compound, space group, method, calculated band gap [eV]
Ca8Cu3Ag, P422, GGA-PBEsol, 0.00